LDA run on Na2Mn3VO8 (space group R-3m), at 8 GPa finished: mean density of states in a window of roughly ±0.4 eV centred on E_F = 0.542 states/eV per atom, spin polarization near the Fermi level = -7.78 %, highest spin magnetic moment among all atomic sites = 2.504 Bohr magnetons
rSCAN run on Zr2Ti4NbN7 (space group R-3m), pressurized to 3 GPa finished: mean density of states in a window of roughly ±0.4 eV centred on E_F = 0.388 states/eV per atom